molybdenum (Im-3m, No. 229), substitutional-interstitial Al-H pair (Al on the Mo site), 108-site supercell, 2.83 Å apart, sharing 2 host neighbours, H beside 4 Mo | r2SCAN | nearest H–Mo separation: 1.83 Å